First-principles data

Task: estimate the HSE result for Sn on Ga's site next to Zn on Ga's site in beta-Ga2O3 (space group C2/m) (charge +1, spin 1/2, on the Ga site with 4 O at a mean 1.84 Å and the Ga site with 6 O at a mean 2.00 Å, about Cs symmetry, nucleus: Ga with 6 O at 1.88 to 2.10 Å, 4.36 Å from the atom with the most spin, mean of 2 alike) (remark: the isotropic part lacks core polarization).
Answer: isotropic ⁶⁹Ga hyperfine coupling a -3.59 MHz and axial ⁶⁹Ga hyperfine coupling b (A∥ = a + 2b) 0.28 MHz

Q: What does DD-PBE0 on HSE06 geometries give for the N_{i}–Sc_{Ga} pair in wurtzite gallium(III) nitride (charge 0, spin 1/2, about C1 symmetry, nucleus: Ga with 4 N at 1.92 to 1.94 Å, 2.75 Å from the atom with the most spin) (remark: the isotropic part lacks core polarization)?
A: The isotropic ⁶⁹Ga hyperfine coupling a is 165 MHz and the axial ⁶⁹Ga hyperfine coupling b (A∥ = a + 2b) is 18.4 MHz.